DFT results

r²SCAN predicts that the (100) surface of Ta4Ir (I4/m) has an E$_{vac}$ − E$_F$ of 3.83 eV. r2SCAN+rVV10 predicts that PtSb$_{15}$Si$_{16}$Te$_{48}$ (P1) has a largest atom-resolved magnetic moment of 0.31 μB, a magnetization of 0.00 T and an energy by which FM order is favored over the best competing order of -2 meV per magnetic atom. r2SCAN, with faces that a learned potential relaxed and DFT didn't predicts that RuNbO4 (I41md) has a nanoparticle formation energy ΔE$_f$ at a size of 5 nm, using slab models relaxed only with a machine-learned interatomic potential of -1.975 eV per atom. HSE predicts that Cu6MoO8 (Pm-3) has a volume of 10.8 Å^3/atom. r2SCAN+rVV10 predicts that Bi$_4$TeS$_5$ (C2/m) has a bulk modulus B$_0$ of 28 GPa. r2SCAN+U+rVV10 predicts that NiTeO4 (P21/c) has a density of 6.35 g/cc and an E$_{compound}$ − E$_{competing}$ phases of -54 meV per atom. vdW-DF-cx gives 1T-SnSe2 (P-3m1) a formation energy of -0.34 eV per atom. Experiment gives SnSe2 (P-3m1) a formation enthalpy of -124.7 kJ/mol, or -0.4308 eV/atom (298 K). r²SCAN gives a (010)-oriented SnTi$_3$O$_8$ surface (P2) a γ$_{surf}$ of 1.33 J m-2.